{"compound": "Pd3In", "space_group": "Pm-3m", "method": "r²SCAN", "density of states within about 0.2 eV of the Fermi level [states/eV per atom]": 0.738, "mean Fermi velocity [10⁵ m/s]": 3.740}
{"compound": "Hf-Co-Cu compound HfCo2Cu", "space_group": "No. 123", "system": "lattice fixed to that of HfRh2Cu", "method": "GGA-PBEsol", "density of states within about 0.2 eV of the Fermi level [states/eV per atom]": 0.972, "mean Fermi velocity [10⁵ m/s]": 1.731, "spin polarisation near the Fermi level [%]": -84.34, "largest spin moment on one atom [μB]": 0.528}
{"compound": "Ni-Zn-Al compound Ni4ZnAl3", "space_group": "No. 123", "method": "TPSS", "density of states within about 0.2 eV of the Fermi level [states/eV per atom]": 0.474}
{"compound": "V3PtN (vanadium platinum nitride)", "space_group": "No. 221", "method": "LAK", "density of states within about 0.2 eV of the Fermi level [states/eV per atom]": 0.915}
{"compound": "TaMo3Ni2", "space_group": "Fmm2", "method": "HISS", "density of states within about 0.2 eV of the Fermi level [states/eV per atom]": 0.546}
{"compound": "Mn-Ir compound MnIr2", "space_group": "No. 65", "method": "LDA (VWN)", "density of states within about 0.2 eV of the Fermi level [states/eV per atom]": 1.059, "spin polarisation near the Fermi level [%]": 25.54, "largest spin moment on one atom [μB]": 2.450}
{"compound": "Nb-Mo-Pd compound Nb3Mo2Pd", "space_group": "No. 123", "method": "HSE", "density of states within about 0.2 eV of the Fermi level [states/eV per atom]": 0.679}
{"compound": "Hf2CuC", "space_group": "P63/mmc", "method": "AM05", "density of states within about 0.2 eV of the Fermi level [states/eV per atom]": 0.705}
{"compound": "Ti-Ir compound TiIr", "space_group": "No. 63", "system": "lattice fixed to that of VIr", "method": "GGA-PBEsol", "density of states within about 0.2 eV of the Fermi level [states/eV per atom]": 0.853}
{"compound": "V-Ni compound V2Ni", "space_group": "No. 69", "method": "GGA-PBEsol", "density of states within about 0.2 eV of the Fermi level [states/eV per atom]": 0.987, "mean Fermi velocity [10⁵ m/s]": 3.399, "shear modulus (Hill average) [GPa]": 74.61, "Young's modulus (Hill average) [GPa]": 200.7, "Poisson's ratio (Hill average)": 0.345, "longitudinal speed of sound in a polycrystal [km/s]": 6.506}
{"compound": "Pd-Au-Al compound Pd2AuAl", "space_group": "No. 123", "method": "SG4", "density of states within about 0.2 eV of the Fermi level [states/eV per atom]": 0.302, "mean Fermi velocity [10⁵ m/s]": 8.000, "shear modulus (Hill average) [GPa]": 54.42, "Young's modulus (Hill average) [GPa]": 148.3, "elastic constant C11 [GPa]": 235.4, "elastic constant C12 [GPa]": 138.0}
{"compound": "Zr4CN3", "space_group": "No. 166", "method": "HSE", "density of states within about 0.2 eV of the Fermi level [states/eV per atom]": 0.255}
{"compound": "CoAl2", "space_group": "Fm-3m", "method": "DFT-LDA", "density of states within about 0.2 eV of the Fermi level [states/eV per atom]": 0.604, "mean Fermi velocity [10⁵ m/s]": 5.800, "shear modulus (Hill average) [GPa]": 54.93, "Young's modulus (Hill average) [GPa]": 144.5, "elastic constant C11 [GPa]": 213.8, "elastic constant C12 [GPa]": 89.17}
{"compound": "CaPtAuIn", "space_group": "R3m", "method": "HSE", "density of states within about 0.2 eV of the Fermi level [states/eV per atom]": 0.385, "mean Fermi velocity [10⁵ m/s]": 8.902}
{"compound": "Hf-Mn-Au compound HfMnAu4", "space_group": "No. 12", "system": "under +4.5% shear between [010] and [100]", "method": "r²SCAN+rVV10", "density of states within about 0.2 eV of the Fermi level [states/eV per atom]": 0.317, "spin polarisation near the Fermi level [%]": 21.49, "largest spin moment on one atom [μB]": 4.321, "energy relative to the unstrained cell [meV/atom]": 8.426, "shear stress [GPa]": 3.408}
{"compound": "Ca-Ag-In compound CaAgIn", "space_group": "No. 139", "system": "lattice fixed to that of CaMgIn", "method": "HSE", "density of states within about 0.2 eV of the Fermi level [states/eV per atom]": 0.413}